## ScTi4In5 in P4/mmm
vdW-DF-cx results
remark: doubtful
density of states within about 0.2 eV of the Fermi energy: 0.925 states/eV per atom
maximum local spin moment: 0.000 Bohr magnetons

## LiCaAs in P4/nmm, neutral point defect As_Li, 24-atom simulation cell
DFT-HSE06 results
calculated largest energy gap near the Fermi level: 1.102 eV
calculated occupied-unoccupied gap: 1.102 eV

## Ti2GaN MAX phase, point defect Sb_Ga, site fraction 1/8
DFT-HSE06 results
density of states within about 0.4 eV of the Fermi energy: 0.324 states/eV per atom

## ZnAlNO in Pca21
DFT-PBEsol results
median ħω of optical transitions: 8.373 eV

## CaSc2In3 in P4/mmm
DFT (LDA) results
density of states within about 0.4 eV of the Fermi energy: 0.729 states/eV per atom

## LuVO4 in P2/c, (001) surface, 5.1 Å film
HISS results
ionization energy: 9.26 eV

## Cs3KAg2Sb2 in Pm, point defect Hg_Ag, site fraction 1/8
DFT-r2SCAN results
remark: doubtful
net magnetic moment of the simulation cell (spin only): 0.500 Bohr magnetons
maximum local spin moment: 0.050 Bohr magnetons

## ZrRu2Si2 in I4/mmm, neutral point defect Si_Zr, 25-atom simulation cell
DFT-PBEsol results
density of states within about 0.4 eV of the Fermi energy: 0.491 states/eV per atom

## VPt3S8 in P-3m1, point defect Ta_Pt (site 1 of 2), site fraction 1/9
vdW-DF-cx results
density of states within about 0.4 eV of the Fermi energy: 0.441 states/eV per atom
maximum local spin moment: 1.172 Bohr magnetons

## PdCu2In in P4/mmm, point defect Co_Cu, site fraction 1/16
SevenNet-0 (machine-learned potential) results
substitution energy E_sub: 0.68 eV

## ordered Mg0.5Cd0.5Se in Cm
DFT-PBEsol results
G_VRH: 15.14 GPa
E_VRH: 41.25 GPa
Poisson's ratio (Voigt–Reuss–Hill average): 0.363
vL (polycrystal): 3.941 km/s
polycrystalline transverse sound velocity: 1.829 km/s
Debye temperature from elastic wave velocities: 204.3 K

## Ag3In in P63/mmc, point defect Zn_In, site fraction 1/6
rev-vdW-DF2 results
density of states within about 0.4 eV of the Fermi energy: 0.314 states/eV per atom

## cobalt distannide in I4/mcm, point defect Pb_Sn, site fraction 1/16
r2SCAN+rVV10 results
density of states within about 0.4 eV of the Fermi energy: 0.490 states/eV per atom

## Mg9In4 in I4/m, point defect Au_Mg (site 3 of 3), site fraction 1/27
optB88-vdW results
density of states within about 0.4 eV of the Fermi energy: 0.380 states/eV per atom

## SrBi2O6 in P-31m
DFT-PBEsol results
median ħω of optical transitions: 7.062 eV

## In2GeSTe2 in I4mm, point defect Br_S, site fraction 1/5
HSE12s results
density of states within about 0.4 eV of the Fermi energy: 0.295 states/eV per atom

## tetragonal double perovskite strontium zinc tungstate
r2SCAN+D3(BJ)-ATM results
formation energy from the elements: -2.75 eV per atom

## Ba4Cu2O4IClBr2 in Amm2
DFT (LDA) results
remark: doubtful: it relaxed to a cell whose proportions differ from the given one's by over 8%
atomic volume: 21.2 Å^3/atom

## cubic Pt3Al, point defect Si_Pt, with 16.7% silicon
PBEsol+SOC results
density of states within about 0.4 eV of the Fermi energy: 0.416 states/eV per atom

## K2S2O5 in P21/m, (010)-oriented surface, 6.1 Å thick film
DFT-PBEsol results
ionization energy: 5.61 eV

## strontium monofluorophosphate in P21/c
DFT-HSE06 results
formation energy from the elements: -3.00 eV per atom

## titanium monosilicide in Cmmm
DFT-HSE06 results
density of states within about 0.2 eV of the Fermi energy: 0.396 states/eV per atom
Fermi velocity averaged over the Fermi surface: 5.366 10⁵ m/s

## Ti5RhCo4 in P4/mmm
DFT-r2SCAN results
remark: doubtful: it includes the strain energy of another functional's geometry
formation energy from the elements: -0.49 eV per atom

## AgCuIn2Te4 in I-42m, (100)-oriented surface, 9.5 Å thick film
DFT-HSE06 results
calculated minimum vertical band gap: 1.041 eV